| formula | symmetry | case | method | computed smallest direct gap [eV] |
|---|---|---|---|---|
| LuInCl₂Br₄ | C2 | constrained to the YLuCl₂Br₄ lattice | HSE06+D3 | 4.011 |
| CsSrCaO₆I | R3 | - | r2SCAN meta-GGA | 3.268 |
| beta-KrF₂ | - | at p = 8 GPa | MGGAC | 3.962 |
| lithium barium copper phosphide LiBa₂CuP₂ | P6̄m2 | - | GW (G0W0@HSE06) | 1.305 |